Simulation summary

Task: estimate the r2SCAN on r2SCAN+rVV10 geometries result for a vacuum-separated HfO2 (101) slab containing 6 cation planes and constructed from the tetragonal structure (space group P42/nmc) (indexed to lattice parameters 3.6, 3.6 and 5.2 Å, clean slab, each 45 Å² surface cell containing 1 O vacancy and 2 Nd on outermost-layer Hf sites) (remark: not checked against measurements; the doped film is only metastable).
Answer: solution energy (taking up hexagonal Nd2O3 and giving off monoclinic HfO2) -1.092 eV per Nd and change on doping in the vacuum-level step (face near the dopants minus far face) -0.31 eV